Computed values

LiInF3, (001)-oriented film, ≈13-Å-thick layer with the outermost In substituted by Ga, indices in the ordered crystal's lattice basis | WC | density of states within about 0.2 eV of the Fermi level 0.358 states/eV per atom
Sr2Pt5Ag5 (Pmmm), aluminum atom occupying a platinum lattice site (next to 5 Ag and 3 Pt), 1 of 10 replaced | DFT-LDA | density of states within about 0.4 eV of the Fermi level 0.368 states/eV per atom
CsZnBr3(001) surface (C2/m), film 11.6 angstroms in thickness | DFT-LDA | electron affinity 2.12 eV
La4In3GaO12 (P-1) | SevenNet-l3i5 (machine-learned potential) | transverse speed of sound in a polycrystal 2.855 km/s | elastic Debye temperature 395.8 K
Ir2NiCu2Al5(010) surface (Amm2), film 6.3 angstroms in thickness | HSE | theoretical band gap 0.00 eV
Ti2WNi(110) surface (P4/mmm), film 8.8 angstroms in thickness | GGA-PBEsol | work function 4.48 eV
La3Rh4Ga2 (C2/m) | PET-OMat-S (machine-learned potential) | bulk modulus 88 GPa
Ti3Mo3Ru7 (R3m), tungsten atom occupying a molybdenum lattice site (next to 4 Mo and 12 Ru), 1 of 12 replaced | r²SCAN | density of states within about 0.4 eV of the Fermi level 1.126 states/eV per atom
Co3Pt2Al (P4/mmm), (110) surface, 7.6 Å film | HSE | work function 4.57 eV
Ta4NbMo5 (P4/mmm), (110) surface, 4.5 Å film | HSE (remark: doubtful: it includes the strain energy of another functional's geometry) | surface energy 3.04 J/m²
Cr3Ni5 (Cmmm) | r2SCAN+rVV10 (remark: doubtful) | density of states within about 0.4 eV of the Fermi level 1.038 states/eV per atom | spin polarisation near the Fermi level 21.13 % | largest spin moment on one atom 2.614 μB
ZrAg5 (C2/m), copper atom occupying a silver lattice site (next to 12 Ag), 1 of 30 replaced | HSE | density of states within about 0.4 eV of the Fermi level 0.378 states/eV per atom